| crystal | space group | system | functional | computed E$_g$^dir [eV] | experiment |
|---|---|---|---|---|---|
| GeZn2O3 | P63mc | - | WC | 1.002 | - |
| GaInCu$_2$O$_4$ | No. 10 | - | GGA-PBEsol | 0.608 | - |
| AlGa$_5$N$_6$ | No. 156 | +2.4% biaxial strain parallel to (0001), zero out-of-plane strain | r²SCAN | 2.310 | - |
| cubic barium titanate | - | uniaxial ε_[111] = +3%, ε$_⊥$ = 0 | LDA | 1.731 | unstrained BaTiO3 (Pm-3m): band gap 3.41 eV (thermal gap from high-temperature equilibrium conductivity (above 600 C), conductivity minimum vs PO2) |